vdW-DF-C09 gives a (110) slab of SnPd₈ (I4/mmm) (5.9 Å film) a mean density of states in a window of roughly ±0.2 eV centred on EF of 1.261 states/eV per atom.

LDA gives a (112̄0) slab of BiYLaTe (R3m) (9.0 Å film) a mean density of states in a window of roughly ±0.2 eV centred on EF of 0.579 states/eV per atom.

r²SCAN gives a (001) slab of Rh₈ZrSb₂ (Immm) (12.1 Å film) a mean density of states in a window of roughly ±0.2 eV centred on EF of 0.999 states/eV per atom.

r²SCAN predicts that a (111) slab of Co₈N (Fm3̄m) (16.4 Å film) has a mean density of states in a window of roughly ±0.2 eV centred on EF of 0.798 states/eV per atom, a spin polarisation near the Fermi level of -71.35 % and a largest local magnetic moment (spin contribution) of 2.086 μ_B.

r²SCAN+rVV10 predicts that CoFePI (Pmm2) has a mean density of states in a window of roughly ±0.2 eV centred on EF of 0.515 states/eV per atom and a ⟨vF⟩ of 3.201 10⁵ m/s.

LDA predicts that SnAsSe₃ (R3m) has a mean density of states in a window of roughly ±0.2 eV centred on EF of 0.502 states/eV per atom.

r²SCAN+D3(BJ)-ATM gives a (001) slab of Ti₆CO₂ (Pnnm) (17.8 Å film) a mean density of states in a window of roughly ±0.2 eV centred on EF of 0.678 states/eV per atom.

r²SCAN+D3(BJ) predicts that SnGe (P6₃/mmc) has a mean density of states in a window of roughly ±0.2 eV centred on EF of 0.018 states/eV per atom.

HSE predicts that Bi₂SnBa (Cmcm) (remark: doubtful) has a mean density of states in a window of roughly ±0.2 eV centred on EF of 0.352 states/eV per atom.

GGA-PBEsol predicts that the (100) surface of Zr2Al3 (Fdd2) (9.6 Å film) has a mean density of states in a window of roughly ±0.2 eV centred on EF of 0.765 states/eV per atom.

r²SCAN predicts that a (101) slab of Ga₃NbZr₄ (I4/mcm) (4.7 Å film) has a mean density of states in a window of roughly ±0.2 eV centred on EF of 0.817 states/eV per atom.

MS-PBEl predicts that a (100) slab of cerium fluorosulfide (P4/nmm) (13.6 Å film) has a mean density of states in a window of roughly ±0.2 eV centred on EF of 1.179 states/eV per atom, a spin polarisation near the Fermi level of 98.30 % and a largest local magnetic moment (spin contribution) of 0.938 μ_B.

HSE predicts that a (100) film of PdAu4In (about 9 Å thick (on the ordered crystal's own axes), with Cu for the outermost Au) (remark: doubtful) has a mean density of states in a window of roughly ±0.2 eV centred on EF of 0.354 states/eV per atom.

r²SCAN gives a (0001) slab of Pt₃Te₂ (R32) (10.6 Å film) a mean density of states in a window of roughly ±0.2 eV centred on EF of 0.492 states/eV per atom.

HSE gives a (010) slab of W₃Ta (Immm) (4.5 Å film) a mean density of states in a window of roughly ±0.2 eV centred on EF of 0.841 states/eV per atom.

HSE gives the (110) surface of AuAg5 (P4/mmm) (4.1 Å film) a mean density of states in a window of roughly ±0.2 eV centred on EF of 0.207 states/eV per atom.

rev-vdW-DF2 gives a (110) slab of Zn₂AgPd (Fm3̄m) (8.7 Å film) (remark: doubtful) a mean density of states in a window of roughly ±0.2 eV centred on EF of 0.359 states/eV per atom.

HSE gives a (110) slab of Zn₄AuPt₃ (P4/mmm) (6.0 Å film) (remark: doubtful) a mean density of states in a window of roughly ±0.2 eV centred on EF of 0.265 states/eV per atom.

HSE gives a (101) slab of Ta₃B₂ (P4/mbm) (7.2 Å film) a mean density of states in a window of roughly ±0.2 eV centred on EF of 0.339 states/eV per atom.

LDA gives Y5Ru4Ni (P4/mmm) a mean density of states in a window of roughly ±0.2 eV centred on EF of 0.628 states/eV per atom.

r²SCAN+SOC predicts that a (101) slab of PdRh₄Ta₅ (P4/mmm) (8.4 Å film) has a mean density of states in a window of roughly ±0.2 eV centred on EF of 0.793 states/eV per atom.

r²SCAN gives the (010) surface of Mo3CoNi2Si3 (Imm2) (8.1 Å film) a mean density of states in a window of roughly ±0.2 eV centred on EF of 0.554 states/eV per atom.

GGA-PBEsol predicts that a (110) slab of L21 GaCo₂Nb (6.2 Å film) has a mean density of states in a window of roughly ±0.2 eV centred on EF of 0.872 states/eV per atom and a spin polarisation near the Fermi level of -2.95 %.

GGA-PBEsol gives PdPt₃W₂ (Pmm2) a mean density of states in a window of roughly ±0.2 eV centred on EF of 0.562 states/eV per atom, an arithmetic mean of the Voigt and Reuss shear moduli of 148.1 GPa, a modulus of elasticity (Hill average) of 383.3 GPa, a Poisson's ratio (Hill) of 0.294, a polycrystalline longitudinal elastic wave velocity vl of 5.075 km s⁻¹ and a polycrystalline transverse sound velocity of 2.741 km s⁻¹.

GGA-PBEsol gives the (100) surface of Sc2Zn (Pnma) (9.2 Å film) a mean density of states in a window of roughly ±0.2 eV centred on EF of 1.040 states/eV per atom.

GGA-PBEsol gives a (101̄0) slab of AlAu₆MgBa₂ (R3̄m) (7.9 Å film) a mean density of states in a window of roughly ±0.2 eV centred on EF of 0.382 states/eV per atom.

optB88-vdW gives a (110) slab of Au₂Ba₃Ge₄ (C2/m) (8.3 Å film) a mean density of states in a window of roughly ±0.2 eV centred on EF of 0.633 states/eV per atom.

HSE gives the (110) surface of Ir3PtGa4 (P4/mmm) (4.1 Å film) (remark: doubtful) a mean density of states in a window of roughly ±0.2 eV centred on EF of 0.404 states/eV per atom.

GGA-PBEsol gives a (001) slab of Ag₈Cr (I4/mmm) (8.1 Å film) (remark: doubtful) a mean density of states in a window of roughly ±0.2 eV centred on EF of 0.362 states/eV per atom and a spin polarisation near the Fermi level of 6.95 %.

LDA gives RhRuMgSi (F4̄3m) a mean density of states in a window of roughly ±0.2 eV centred on EF of 0.310 states/eV per atom and a ⟨vF⟩ of 7.403 10⁵ m/s.

HSE03 predicts that a (112̄0) slab of Al₂AgPtTi₂ (P6̄m2) (4.4 Å film) has a mean density of states in a window of roughly ±0.2 eV centred on EF of 1.050 states/eV per atom.

r²SCAN predicts that a (110) slab of Mo₉W (P4/mmm) (4.4 Å film) (remark: doubtful) has a mean density of states in a window of roughly ±0.2 eV centred on EF of 0.822 states/eV per atom.